Computed values

At the ωB97M-V//ωB97X-D3(BJ) level, gaseous CH3NHC(CH2)CHC(O)CH3 (remark: not checked against measurements) shows an adiabatic ionization energy (the cation is rearranged) of 6.85 eV. At the r2SCAN meta-GGA level, F at the bcc Mo Σ11 (113)[1-10] symmetric tilt boundary (1 solute atom per 0.99 nm²) (remark: not checked against measurements) shows a free-surface segregation energy from a substitutional site in bulk Mo (negative if bound) (solute at its most stable site on either fracture surface) of -5.99 eV. According to GGA-PBEsol, V_Cu-V_Al divacancy in Cu2Al3 [P-3m1] (remark: the same calculation in r2SCAN missed its lab check on diffusion in compounds; its lowest form is 2 × Cu vacancy plus Cu on Al's site; a lower path may exist) has a migration barrier (in the basal plane) of 0.87 eV, an activation energy of diffusion, formation plus migration (in the basal plane, stoichiometric crystal at 300 °C) of 1.24 eV, a saddle-point energy relative to the unreconstructed defect (in the basal plane) of 0.47 eV, a migration barrier (along c) of 1.02 eV, an activation energy of diffusion, formation plus migration (along c, stoichiometric crystal at 300 °C) of 1.39 eV and a saddle-point energy relative to the unreconstructed defect (along c) of 0.62 eV. According to G₀W₀@r2SCAN + r2SCAN relaxation energies, Zr-site W in ordered Hf0.5Zr0.5O2 [P-1] (atomically ordered alloy) (remark: spin-orbit coupling matters here, and is left out; less sure for a partly filled d or f shell; a charge may not be stable; the carriers may be the host's own; the host's gap may be too narrow; not converged with the cell's size; not checked against measurements) has a transition level above valence band (-1/-2) of 5.60 eV. At the r2SCAN ΔSCF on r2SCAN+rVV10 geometries level, a C atom (bonded to 3 H and N; one of 8 alike) of intact adsorbed Hf(NMe2)4 on pristine NiAl(110) (adsorption density 1.08 nm⁻²) (remark: its lab check passed, but had no case like this) shows a core-level C 1s binding energy (from the Fermi level, calibrated to one measured line) of 285.34 eV. According to r2SCAN meta-GGA, Zn-site Nb in ZnInGaO4 [R3m] (ordered cell, defect charge +3) has a displacement of Nb from the lattice site of 0.02 Å. At the ωB97X-D3(BJ) level, gaseous FeBr(CO)3 (name: bromotricarbonyliron) (remark: a ground state's spin is unsure) shows a zero-point energy of 0.711 eV, a lowest harmonic wavenumber of 46 cm-1 and a highest harmonic wavenumber of 2239 cm-1. According to r2SCAN-D4//ωB97X-D3(BJ), the product-side complex on the gas-phase silylation pathway from RhCl3 + Si2H6 to Rh(SiH3)Cl2 + SiH3Cl (calculated as a singlet) (remark: not checked against measurements; a ground state's spin is unsure) has an enthalpy at 298 K relative to the separated reactants of -294.4 kJ/mol. At the PBEsol + Boltzmann transport with a constant mean free path level, Li2ZnSi [P63/mmc] (r2SCAN structure) (remark: not checked against measurements) shows a transverse orbital magnetoresistance Δρ/ρ (averaged over three axes, with field times mean free path at 100 T nm) of 2.1 %, a transverse orbital magnetoresistance Δρ/ρ (averaged over three axes, with field times mean free path at 1000 T nm) of 47 %, a longitudinal orbital magnetoresistance Δρ/ρ (averaged over three axes, with field times mean free path at 100 T nm) of 0.20 % and a longitudinal orbital magnetoresistance Δρ/ρ (averaged over three axes, with field times mean free path at 1000 T nm) of 3.3 %. At the HSE06-D3//r2SCAN+rVV10 level, C2H4 on Si0.5Ge0.5(100)-(2×1):Cl, one Cl on every dimer atom (coverage 0.82 per nm², reacted: 1 of its C on 1 Ge, 1 of its C on 1 Si, inserted into a surface bond, and in the surface 1 Ge-Si bond opened) (remark: not checked against measurements; one random arrangement of the alloy; other products may be lower) shows a reactive adsorption energy from the gas (negative if exothermic) of -0.82 eV. At the HSE06 hybrid DFT level, an O monovacancy in sinoite (Si2N2O) (charge +1, spin 1/2, about Cs symmetry, nucleus: Si with 1 O at 1.62 Å and 3 N at 1.71 to 1.75 Å, 3.0 Å from the atom with the most spin, mean of 2 alike) (remark: this charge is never the stable one; the isotropic part lacks core polarization) shows a principal ²⁹Si hyperfine value (smallest in size) of -6.87 MHz, a principal ²⁹Si hyperfine value (middle in size) of -7.11 MHz and a principal ²⁹Si hyperfine value (largest in size) of -9.79 MHz. At the B2GP-PLYP-D3(BJ)//ωB97X-D3(BJ) level, the gas-phase dissociative ionization e⁻ + HfCl3(OPh) → HfCl3⁺ + OPh + 2 e⁻ (remark: not checked against measurements; spin-contaminated) shows a thermochemical threshold energy at 0 K of 12.64 eV. At the HSE06 hybrid DFT level, Nb-site Sn in B-Nb2O5 (remark: not checked against measurements) shows a zero phonon line (electron capture at charge 0) of 3.15 eV, a relaxation energy (electron capture at charge 0) of 1.56 eV, a mean phonon energy (electron capture at charge 0) of 49 meV, a lower bound on the Huang Rhys factor (electron capture at charge 0) of 31.5, a classical barrier to nonradiative capture (electron capture at charge 0) of 0.40 eV and an emission peak if radiative (electron capture at charge 0) of 1.59 eV. At the transition-state theory on RPBE with r2SCAN+rVV10's prefactor level, a single Mo atom adsorbed on Cu(110) at a biaxial strain of −1.5% (remark: not checked against measurements; the adatom is metastable, as it's lower once it enters or rearranges the surface; functionals disagree on its spin) shows a rate per path of hopping in the second easiest direction (25 °C) of 1.4e-08 s⁻¹, a rate per path of hopping in the second easiest direction (100 °C) of 0.00018 s⁻¹, a rate per path of hopping in the second easiest direction (250 °C) of 8.7 s⁻¹ and a rate per path of hopping in the second easiest direction (400 °C) of 3400 s⁻¹. At the r2SCAN+rVV10 level, an inhibitor layer of 1-hexyne (bound by BuCCH → C6H9* + ½ H2) on bare TiN(100) (1.78 nm² cell, 0.6 molecules per nm²) (remark: its electronic state is in doubt) shows a fraction of the surface covered by the molecules' van der Waals spheres of 0.17, a diameter of the widest opening of 12.1 Å and a mean height of the molecules' top atoms above the surface of 5.5 Å. According to PBEsol on rescaled r2SCAN geometries, a freestanding 2.04-nm-diameter nanowire oriented along the [110] direction of Ag [Fm-3m] (55 atoms in one repeat length) has a density of states at the Fermi level of 0.278 states/(eV atom).